Computed values

crystal; symmetry; case; functional; remark; result
CaS4Sb2; C2; -; r²SCAN+rVV10 and r²SCAN; signs depend on the cell's orientation; "piezoelectric stress constant (e14) -0.05 C m⁻²; piezoelectric stress constant (e16) 0.18 C m⁻²; piezoelectric stress constant (e21) -0.34 C m⁻²; piezoelectric stress constant (e22) 0.10 C m⁻²; piezoelectric stress constant (e23) -0.05 C m⁻²; piezoelectric stress constant (e25) 0.00 C m⁻²"
OSiSr3; Imma; -; r²SCAN with spin–orbit coupling; The undoped crystal's own electrons and holes change the coefficient by 10 μV/K or more up to 10¹⁸ per cm³ at 600 K and up to 10¹⁹ at 900 K, and the second set's often at heavier doping and lower temperature too. Those values hang on the gap, and on giving electrons and holes the same relaxation time. r2SCAN usually makes a gap too narrow. HSE06 gives these bands a gap of 0.58 eV; "intrinsic electrical conductivity in the c direction divided by the relaxation time at room temperature 0.00085 ×10¹⁸ per Ω m s; intrinsic electrical conductivity in the c direction divided by the relaxation time at 600 K 0.10 ×10¹⁸ per Ω m s; intrinsic electrical conductivity in the c direction divided by the relaxation time at 900 K 0.66 ×10¹⁸ per Ω m s"
CeH7Mg2; P4_12_12; -; DFT-r2SCAN; -; heat of formation -0.41 eV atom⁻¹
Ca2MoO6Ta; P2_1/c; calculated at 600 K; r²SCAN+U; -; "size of cubic forces relative to harmonic forces in per cent for classical thermal motion 21; Γ_4ph as a percentage of Γ_total for heat-carrying phonons 14; coherence contribution to lattice thermal conductivity in percent 22"
olivine-type beryllium aluminate; -; -; DFT-r2SCAN; -; "u_rms(Be) along a at 298 K 0.069 Å; rms displacement of Be along the b axis at 298 K 0.067 Å; square root of the c-axis mean-square displacement (MSD) of Be at 298 K 0.056 Å; u_rms(Al) along a at 298 K 0.053 Å; rms displacement of Al along the b axis at 298 K 0.053 Å; square root of the c-axis mean-square displacement (MSD) of Al at 298 K 0.054 Å"
F6PtSn; C2/m; -; r²SCAN+rVV10; without LO-TO splitting; highest Γ-point phonon frequency 672 cm-1
HgMgS2; P3m1; -; DFT-r2SCAN; -; "magnesium phonon band centre 248 cm-1; mercury phonon band centre 57 cm-1; sulfur phonon band centre 236 cm-1"
C8H8Cl2N4Zn; Ccce; hole carriers; r²SCAN with spin–orbit coupling; -; "S (600 K, doping 1e+18 cm⁻³) 732 μV K⁻¹; S (600 K, doping 1e+19 cm⁻³) 533 μV K⁻¹; S (600 K, doping 1e+20 cm⁻³) 336 μV K⁻¹; S (600 K, doping 1e+21 cm⁻³) 145 μV K⁻¹"
Zn3BeS4; R3m; -; DFT-r2SCAN; -; mass-specific isochoric heat capacity at 298 K 0.519 J/g·K
Bi4Pd4Zr3; I-42m; hole carriers; r²SCAN with spin–orbit coupling; The undoped crystal's own electrons and holes change the coefficient by 10 μV/K or more up to 10¹⁹ per cm³ at 600 K and up to 10²⁰ at 900 K, and the second set's often at heavier doping and lower temperature too. Those values, of which some even have their sign reversed, hang on the gap, and on giving electrons and holes the same relaxation time. HSE06 gives these bands a gap of 0.54 eV; "peak relaxation-time-normalized power factor at room temperature 12 ×10¹⁰ W/(m K² s); peak relaxation-time-normalized power factor at 600 K 29 ×10¹⁰ W/(m K² s); peak relaxation-time-normalized power factor at 900 K 38 ×10¹⁰ W/(m K² s)"
A-site-ordered perovskite BaLaCo2O6; P4/mmm; -; DFT-PBEsol; -; "Drude plasma energy ħω_p in the majority-spin channel 3.3 eV; majority-spin DOS at EF 0.091 per eV per atom; majority-spin electron–phonon coupling constant λ 0.51; majority-spin transport electron-phonon coupling constant 0.67; Drude plasma energy ħω_p in the minority-spin channel 2.4 eV; Fermi-level DOS of minority-spin electrons 0.81 per eV per atom"
Ge4Ti5; Pnma; -; DFT-PBEsol; -; "unscreened plasma energy ħω_pl 1.6 eV; root mean square electron velocity on the Fermi surface 0.17 ×10⁶ m/s; D(EF) including both spins 0.55 per eV per atom; λe-ph 0.25; λtr 0.25; phonon energy at 50% of the integrated transport EPC strength λtr 23 meV"
CaFrH3; Pm-3m; calculated at 300 K; DFT-r2SCAN; -; "phonon frequency below which 50% of the heat is carried 46 cm-1; phonon frequency below which 90% of the heat is carried 163 cm-1"
HgIn4P4S; R3m; -; r²SCAN and r²SCAN+rVV10; signs depend on the cell's orientation; "ionic contribution to the Pockels coefficient r22 1.68 pm/V; ionic contribution to the Pockels coefficient r51 1.66 pm/V; ionic contribution to the Pockels coefficient r13 0.02 pm/V; ionic contribution to the Pockels coefficient r33 1.43 pm/V"
Y2Si2O7; Pnma; electrons; r²SCAN with spin–orbit coupling; -; "peak relaxation-time-normalized power factor at room temperature 2.8 ×10¹⁰ W/(m K² s); peak relaxation-time-normalized power factor at 600 K 7.6 ×10¹⁰ W/(m K² s); peak relaxation-time-normalized power factor at 900 K 11 ×10¹⁰ W/(m K² s)"
CaMoN3; C2/m; calculated at 300 K; DFT-r2SCAN; -; "cutoff frequency for 50% of the phonon heat transport in 100 nm grains 102 cm-1; cutoff frequency for 90% of the phonon heat transport in 100 nm grains 250 cm-1"